C28H38Cl2Cu2N2P2PtS2 (space group P-1, triclinic)
functional: r²SCAN
r2SCAN gap without the coupling: 2.56 eV

CsUTaO6 (space group Imma)
functional: r²SCAN
r2SCAN gap without the coupling: 2.03 eV

K5BrCl4 (space group C2/m)
functional: r²SCAN
r2SCAN gap without the coupling: 5.47 eV

Ca2ScSbO6 (space group C2/m, monoclinic)
functional: r²SCAN
r2SCAN gap without the coupling: 4.36 eV